r2SCAN+rVV10 predicts that Sr3NbAs4 (strontium niobium arsenide) (space group Pnma) has a nearest neighbours (Nb–As) of 2.40 Å and a nearest neighbours (Sr–As) of 3.05 Å.